Simulation summary

Compound, Space group, Case, Method, Remark, Result
monoclinic IGZO, P2/m, "Co_Ga defect, Ga and Zn ordered in rows, charge 0, spin 2, about Cs symmetry, nucleus: O with 1 Ga at 1.88 Å, 2 Zn at 1.97 Å and 1 Co at 2.16 Å, 2.16 Å from the atom with the most spin", r2SCAN on HSE06 geometries, in a test radical the isotropic part was over 25% off the all-electron value, ¹⁷O isotropic hyperfine coupling constant -10.3 MHz; anisotropic part b of the ¹⁷O hyperfine interaction (A∥ = a_iso + 2b) -3.94 MHz
OH-terminated amorphous SiO2 (4.1 OH nm⁻²), -, "reaction [CH3O3S]* + HfCl4 → Cl* + [CH3O3S]HfCl3 at a full inhibitor layer of methanesulfonic acid (bound by MeSO3H + OH* → CH3SO3* + H2O; 3.4 per nm²), 1.45 nm² cell", r2SCAN+rVV10, not checked against measurements; one patch of a glass that a learned potential made; the slab has a lower form, "ΔE_TS (vs. separated reactants) 0.01 eV; transition-state energy relative to the adsorbed state 1.34 eV; reaction energy from the separated reactants to the adsorbed products -0.83 eV; ΔE, separated reactants → separated products 0.42 eV"